| Crystal | Case | Theory | Remark | ⁴³Ca Fermi contact coupling [MHz] | Anisotropic ⁴³Ca hyperfine constant b (A∥ = a + 2b) [MHz] |
|---|---|---|---|---|---|
| β-Ga2O3 | Ca_Ga–Zr_Ga center, charge +1, spin 1/2, on the Ga site with 6 O at a mean 2.00 Å and the Ga site with 6 O at a mean 2.00 Å, about C1 symmetry, nucleus: Ca with 6 O at 2.15 to 2.31 Å, part of the defect, 2.29 Å from the atom with the most spin | PBEsol on HSE06 geometries | the isotropic part lacks core polarization | 2.17 | -0.15 |
| α-GaN | Ca_Ga–Sc_Ga center, charge 0, spin 1/2, about C1 symmetry, nucleus: Ca with 4 N at 2.19 to 2.25 Å, part of the defect, 2.25 Å from the atom with the most spin | HSE06 hybrid DFT | the isotropic part lacks core polarization | -13.5 | -7.17 |